First-principles data

1. a-InGaZnO4, Zn atom (bonded to 4 O; 3.79 Å from the defect) at interstitial H (charge +1; as a hydroxyl; nearest metals Zn at 2.4 Å, Zn at 2.5 Å, Zn at 2.5 Å, In at 2.7 Å and Ga at 2.9 Å): r2SCAN meta-GGA (remark: such values missed their lab check; a learned potential made the glass; the sign means little, as η is near 1) ⁶⁷Zn quadrupole coupling C_Q (eQV_zz/h) 24.0 MHz, quadrupolar asymmetry parameter ηQ 0.94